Calculated properties

Crystal  Space group  Functional  Result  experimental value
lithium strontium titanium oxide (Li2SrTiO4)  I-42m  r2SCAN meta-GGA  density 3.69 g/cm³; cohesive energy 5.54 eV/atom  -
rubidium copper cobalt bromide (Rb2CuCoBr6)  I4/mmm  r2SCAN+rVV10  density 4.64 g/cm³; energy above competing phases 27 meV/atom; cohesive energy 3.07 eV/atom  -
rubidium lead oxide (Rb5Pb6O9)  C2/m  r2SCAN meta-GGA  density 5.81 g/cm³; energy above competing phases 94 meV/atom; cohesive energy 3.58 eV/atom; states at Fermi level 0.28 per eV per atom  -
cobalt nickel silicide (CoNiSi)  P-62m  DFT (PBE)  density 7.14 g/cm³; energy above competing phases 87 meV/atom; cohesive energy 5.19 eV/atom; states at Fermi level 0.97 per eV per atom  -
Sr5PdCd2  Fmmm  r2SCAN meta-GGA  density 4.36 g/cm³; cohesive energy 2.25 eV/atom; states at Fermi level 0.65 per eV per atom  -
DyTaO4  C2/c  r2SCAN meta-GGA  density 9.22 g/cm³; energy above competing phases 5 meV/atom  -
Li-Ag-In compound Li2AgIn  F-43m  r2SCAN meta-GGA  density 5.61 g/cm³; energy above competing phases -22 meV/atom; cohesive energy 2.42 eV/atom; states at Fermi level 0.31 per eV per atom  -
LiSr4B3N6  Im-3m  r2SCAN meta-GGA  density 3.81 g/cm³; energy above competing phases -45 meV/atom; cohesive energy 5.28 eV/atom  density = 3.797 g/cm³ (cubic, X-ray density)